Calculations on Re₃Ni in No. 194 with phonons alone in PBEsol, at 300 K yield an electron mean free path at room temperature of 14.5 nm.

With phonons alone in PBEsol, at 300 K, we obtain for AlB2-type HfB2 in P6/mmm an electron mean free path at room temperature of 48.4 nm.

Calculations on LuPdGa₂ in No. 63 with phonons alone in PBEsol, at 300 K yield an electron mean free path at room temperature of 8.0 nm.

With phonons alone in PBEsol, at 300 K, we obtain for Ni₂Zn₃ in No. 83 an electron mean free path at room temperature of 14.6 nm.

Calculations on Ba3Al2Si2 in Immm with phonons alone in PBEsol, at 300 K yield an electron mean free path at room temperature of 3.8 nm.

With phonons alone in r²SCAN, at 300 K, we obtain for CaPtBi in No. 216 an electron mean free path at room temperature of 4.5 nm.

Calculations on Zr₆TcAs₂ in No. 189 with phonons alone in r²SCAN, at 300 K yield an electron mean free path at room temperature of 1.7 nm.

Calculations on HfGeTe in No. 129 with phonons alone in r²SCAN, at 300 K yield an electron mean free path at room temperature of 17.8 nm.

Calculations on LaSnH in No. 63 with phonons alone in PBEsol, at 300 K yield an electron mean free path at room temperature of 10.1 nm.

Calculations on LiNiH₂ in No. 123 with phonons alone in PBEsol, at 300 K yield an electron mean free path at room temperature of 16.2 nm.

With phonons alone in PBEsol, at 300 K, we obtain for Ba₂CuRhN₂ in No. 47 an electron mean free path at room temperature of 13.2 nm.

With phonons alone in r²SCAN, at 300 K, we obtain for CaSiH in No. 63 an electron mean free path at room temperature of 7.1 nm.

With phonons alone in PBEsol, at 300 K, we obtain for Sc₂TcPt in No. 225 an electron mean free path at room temperature of 16.0 nm.

With phonons alone in PBEsol, at 300 K, we obtain for PtAlO₂ in No. 166 an electron mean free path at room temperature of 42.7 nm.

With phonons alone in PBEsol, at 300 K, we obtain for Zr₆CoSb₂ in No. 189 an electron mean free path at room temperature of 3.8 nm.

With phonons alone in PBEsol, at 300 K, we obtain for Pd₄AgCdP in No. 123 an electron mean free path at room temperature of 21.8 nm.